Calculated properties

Calculations on W growth on W(110) by thermal ALD, half-cycle A: WOCl$_4$, half-cycle B: Si$_2$H$_6$ (doses: 10 Pa for 2 s then 100 Pa for 10 s, with 5 s purges) with a mean-field microkinetic model on RPBE//rev-vdW-DF2 (worse than guessing on published processes) (remark: this model missed its lab check; some by-products' volatility is assumed; no growth of W; that may be false, as this functional puts deposition too far uphill) yield a net W GPC at 200 °C of 0.00 atoms/nm² and a net W GPC at 300 °C of 0.047 atoms/nm².